DFT results

Within r2SCAN+rVV10 with HSE06 band edges, cesium fluoride (100) on hexagonal cadmium selenide (10-10) is found to have a VBM of CsF relative to CdSe of -2.80 eV and a CBM of CsF relative to CdSe of 3.09 eV.
Within HSE06 + spin-orbit coupling, Mg0.25Zn0.75O/ZnO on In0.3125Al0.6875N(10−10) is found to have a CBM of ZnO relative to Mg<sub>0.25</sub>Zn<sub>0.75</sub>O of -0.311 eV, a calculated band gap of Mg<sub>0.25</sub>Zn<sub>0.75</sub>O of 3.02 eV and a calculated band gap of ZnO of 2.47 eV.
the iron trigallide(101) surface (P4<sub>2</sub>/mnm) (ISPIN = 1) was studied in r2SCAN (remark: may be polar), where its surface energy σ equals 1.61 J/m2.
Fm-3m VN(100) on Fm-3m ScN(100) was studied in r2SCAN+rVV10, where its shortest film–substrate distance equals 2.30 Å and its dipole potential step across the interface equals 0.445 eV.
Ag2InGaTe4 (I-4) was studied in r2SCAN, where its average volume per atom equals 32.4 Å3/atom.
Within r2SCAN+rVV10 with HSE06 band edges, a film of titanium aluminide (110) on SrBiO<sub>3</sub>(010) (remark: this method failed a lab check: a barrier's change between two metals on one substrate) is found to have a Schottky barrier Φ<sub>n</sub> of 0.0312 eV and a Schottky barrier Φ<sub>p</sub> of 1.06 eV.
a ruthenium aluminide (110)/Te<sub>4</sub>O<sub>9</sub>(0001) junction, lattice match 2 was studied in r2SCAN+rVV10, where its shortest film–substrate distance equals 1.72 Å and its dipole potential step across the interface equals 0.188 eV.
a TaMoN(001)/cubic tantalum nitride (100) junction was studied in r2SCAN+rVV10, where its ideal work of separation equals 3.64 J/m2, its shortest film–substrate distance equals 2.24 Å and its ΔΦ (TaMoN relative to TaN) equals -0.360 eV.